{"compound": "Sn3Ge3S4Se8", "system": "free-standing 2D crystal", "method": "r2SCAN+D3(BJ)", "remark": "doubtful: it includes the strain energy of another functional's geometry", "E_mix (reference: Sn3S2Se4 and Ge3S2Se4 sheets of the same type) [meV/atom]": 17.88}